Crystal & Case & Method & Remark & Result \\
\hline
N(CH$_3$)$_2$ adlayer on the Mo(111) surface & periodic surface cell of 1.2 square nanometres & optB88-vdW//rev-vdW-DF2 & a forced packing, past saturation & average formation energy per adsorbate at a coverage of 6.7 nm⁻², relative to gas-phase CH$_4$, NH$_3$ and H$_2$ 1.35 eV; average formation energy per adsorbate at a coverage of 7.5 nm⁻², relative to gas-phase CH$_4$, NH$_3$ and H$_2$ 1.90 eV \\
atomic B adlayer on Ir(211) & periodic surface cell of 1.09 square nanometres & rev-vdW-DF2 & - & E$_{form}$ per adsorbate (mean, 0.9 nm⁻², reference states BH$_3$(g), H$_2$(g)) -2.22 eV; E$_{form}$ per adsorbate (mean, 3.7 nm⁻², reference states BH$_3$(g), H$_2$(g)) -2.02 eV; E$_{form}$ per adsorbate (mean, 5.5 nm⁻², reference states BH$_3$(g), H$_2$(g)) -1.74 eV; E$_{form}$ per adsorbate (mean, 23.8 nm⁻², reference states BH$_3$(g), H$_2$(g)) -1.25 eV \\
CH$_3$O/ScSi(010) adlayer (Sc/Si-terminated substrate, cell axes c < a < b) & periodic surface cell of 1.16 square nanometres & rev-vdW-DF2 & not checked against measurements; the surface itself rearranges; the program warned about an electronic state & average formation energy per adsorbate at a coverage of 7.7 nm⁻², relative to gas-phase CH$_4$, H$_2$O and H$_2$ -0.54 eV; average formation energy per adsorbate at a coverage of 8.6 nm⁻², relative to gas-phase CH$_4$, H$_2$O and H$_2$ -0.45 eV \\
adlayer of atomic N on Ru/Si-terminated CsCl-type RuSi(110) & periodic surface cell of 0.97 square nanometres & optB88-vdW//rev-vdW-DF2 & not checked against measurements; the surface itself rearranges & average formation energy per adsorbed species at 6.2 per square nanometre, relative to N$_2$ in the gas phase -0.11 eV; average formation energy per adsorbed species at 8.2 per square nanometre, relative to N$_2$ in the gas phase -0.09 eV; average formation energy per adsorbed species at 12.3 per square nanometre, relative to N$_2$ in the gas phase -0.04 eV; average formation energy per adsorbed species at 14.4 per square nanometre, relative to N$_2$ in the gas phase 0.06 eV; average formation energy per adsorbed species at 16.5 per square nanometre, relative to N$_2$ in the gas phase 0.13 eV \\